First-principles data

## Ir(111)-(2×2) with 0.25 ML of O in fcc sites, Cl atom (bonded to Mo; Cl-Mo 2.29 Å) of intact adsorbed MoCl5, coverage 0.98 × 10¹⁴ cm⁻²
PBEsol ΔSCF on r2SCAN+rVV10 geometries results
remark: not checked against measurements; may be in another magnetic state; at best metastable, as a reacted form is lower; a bond of the surface opens
ΔBE(Cl 2p3/2) vs. Cl bonded to H in HCl(g) (adsorbate-free surface work function Φ added): -4.20 eV